| Formula | Symmetry | expt. | Theory | Result |
|---|---|---|---|---|
| Na2ThNpN4 | P2/m | - | DFT (r2SCAN) | largest spin moment within a sphere 1.12 μB |
| K2TiF6 | P-3m1 | - | DFT (r2SCAN) | nearest neighbours (Ti–F) 1.87 Å; nearest neighbours (K–F) 2.79 Å |
| P4N4Br8 | P4_2/n | density 3.439 g/cm³ (293 K) | r²SCAN+rVV10 | energy above hull 0.0 meV/atom; cohesive energy 3.24 eV/atom; density 3.53 g/cm³ |
| LuCu2 | Imma | - | DFT (r2SCAN) | energy of formation -0.3 eV per atom |
| La2PtTe | R3m | - | r²SCAN+rVV10 | wavelength (dip in reflectance) 620 nm; reflectance (dip in reflectance) 19 % |
| Sc3Pd12Zn | P4/mmm | - | DFT (r2SCAN) | absorption of a small sphere in water (400 to 700 nm) 9.7 μm²/μm³; absorption of a small sphere in water (700 to 1350 nm) 6.8 μm²/μm³ |
| VSbO2F6 | P-1 | - | r²SCAN+rVV10 | mean electron mass 17.00 electron masses |
| Sr2CaSiO | P4/mmm | - | DFT (r2SCAN) | nearest neighbours (Ca–O) 2.39 Å; nearest neighbours (Sr–O) 2.50 Å; nearest neighbours (Sr–Si) 3.46 Å |
| CrRu5Al4 | P4/mmm | - | DFT (r2SCAN) | states at the Fermi level 0.62 per eV per atom |
| Ba3P2 | I-42d | - | r²SCAN+rVV10 | mean Bader charge (Ba) 1.25 e; mean Bader charge (P) -1.88 e |
| Ti5In | P-62m | - | DFT (r2SCAN) | states at the Fermi level per eV per atom of its element (Ti 3d) 0.80; states at the Fermi level per eV per atom of its element (In 5s) 0.012; states at the Fermi level per eV per atom of its element (In 5p) 0.14 |
| Cu6MnWSe8 | P-4m2 | - | DFT (r2SCAN) | elastic constant (C11) 64.7 GPa; elastic constant (C12) 24.2 GPa; elastic constant (C13) 21.2 GPa; elastic constant (C33) 72.9 GPa; elastic constant (C44) 19.7 GPa; elastic constant (C66) 20.5 GPa |
| RbHgRu2O8 | C2/m | - | r²SCAN shifted to the HSE06 gap | refractive index at 589 nm (along b) 1.44; refractive index at 589 nm (at 4° from a) 1.71; refractive index at 589 nm (nearly perpendicular to the ab plane) 1.98 |
| La2AgPdO6 | P-1 | - | DFT (r2SCAN) | mean electron mass 3.70 electron masses |
| Ca2Cu2In | Cmmm | - | DFT (r2SCAN) | states at the Fermi level 0.56 per eV per atom |
| Ca3CuGa3Ge2 | P-62m | - | DFT (r2SCAN) | interband ε2 (3 eV) 14; interband ε2 (5 eV) 5.4 |